At the HSE level, hexagonal Hf3GeN2 (space group P6_3/mmc) shows a ΔEf of -1.34 eV atom⁻¹.
At the N12 level, orthorhombic Pt3Sn2 (space group Pnma) shows a density of states N(E) averaged over approximately EF ± 0.4 eV of 0.390 states/eV per atom.
According to optPBE-vdW, neutral Mo on the Se site (Mo(Se)) (site 3 of 6) in monoclinic TaWMoSe6 (space group Cm) (pure-element reservoirs, 27-atom supercell) (remark: doubtful: it includes the strain energy of another functional's geometry) has a formation energy of 3.72 eV.
At the r²SCAN level, the (010) surface of La2Fe2Al2C (space group C2/m) (8.4 Å film) shows a surface energy γ of 1.67 J m-2.
According to r²SCAN, Zr3N (space group R-3c) has a lattice parameter a of 5.671 Å and a lattice constant c of 15.73 Å.
According to r²SCAN, the (010) surface of Rb4Hg2O (space group C2/m) (10.7 Å film) has a work function Φ of 1.92 eV.
At the BLYP level, a neutral Bi vacancy (site 1 of 2) in RbKSn2Bi2 (space group P3m1) (24-atom cell, from the pure elements) (remark: doubtful) shows a formation energy of 1.80 eV.
At the rVV10 level, tetragonal Fe6Co3Pt2Ni (space group P4mm) (remark: doubtful: it includes the strain energy of another functional's geometry) shows a ΔEf of -0.02 eV atom⁻¹.
According to GGA-PBEsol, S-site Se (Se(S)) (next to 1 Cu and 2 Pt) in lisiguangite (CuPtBiS3) (1 out of 24) has an energy of substitution of 0.35 eV.
At the r2SCAN+SOC level, LaHfGe3 (space group P63/mmc) shows a density of states N(E) averaged over approximately EF ± 0.2 eV of 0.221 states/eV per atom.
According to r²SCAN, Mo-site Ta (Ta(Mo)) in tetragonal NbMo2Pt (space group P4_2/mmc) (1 out of 16) has a density of states N(E) averaged over approximately EF ± 0.4 eV of 1.024 states/eV per atom.
At the HISS level, Cd substituting for Ca in CaPtF6 (space group R-3) (1 in 4) (remark: doubtful: it relaxed to a cell whose proportions differ from the given one's by over 8%) shows a calculated largest energy gap near the Fermi level of 5.463 eV and a calculated E_gap (HOMO-LUMO) of 5.463 eV.
At the MGGAC level, a (001) film of Zr3Sn (approximately 10 Å thick, with Ge on the outermost Sn sites) shows a work function Φ of 4.00 eV.
At the HSEsol level, trigonal Na3HF2 (space group P-3m1) shows a calculated Eg of 4.65 eV.
According to r2SCAN+rVV10, the (10-10) surface of Pb3CdS2Se2 (space group R-3m) (6.0 Å film) has a surface energy γ of 0.57 J m-2.
At the GGA-PBEsol level, the (110) facet of tetragonal Ta4Nb5Rh (space group P4/mmm) (9.2 Å thick) shows a density of states N(E) averaged over approximately EF ± 0.2 eV of 1.176 states/eV per atom.
According to PET-MAD-S 1.6 (machine-learned potential), the (110) facet of orthorhombic La2AgAs (space group Cmcm) (8.0 Å thick) has a surface energy γ of 0.86 J m-2.
At the GW (G0W0 from r2SCAN) level, cubic Na2LiRhH6 (space group Fm-3m) shows a calculated lowest direct bandgap of 4.863 eV.
At the HSE level, P substituting for O (site 3 of 7) in Al2Ti2GeO9 (space group C2/m) (1 in 18) shows an energy of substitution of 4.62 eV.
At the HSE level, Zn-site Ga (Ga(Zn)) (site 1 of 2) in trigonal Cd3ZnS4 (space group P3m1) (1 out of 6) (remark: doubtful: the k-mesh, or the interpolation on it, may be too coarse) shows a calculated largest energy gap near the Fermi level of 1.294 eV.
At the r2SCAN+D3(BJ) level, neutral In on the Se site (In(Se)) in tetragonal In4Sb3Se (space group I-42m) (pure-element reservoirs, 32-atom supercell) (remark: doubtful: it includes the strain energy of another functional's geometry) shows a formation energy of 0.20 eV.
According to r2SCAN+SOC, the (001) facet of monoclinic CsC2N5 (space group C2/c) (12.0 Å thick) has a CBM depth below vacuum of 2.06 eV.
According to HSE, a neutral Ta vacancy in TaIr3Al2 (space group P4/mmm) (24-atom cell, from the pure elements) (remark: doubtful: it includes the strain energy of another functional's geometry) has a formation energy of 4.18 eV.
At the r2SCAN+SOC level, the (010) facet of double perovskite Sr2YSbO6 (8.8 Å thick) shows a CBM depth below vacuum of 2.99 eV.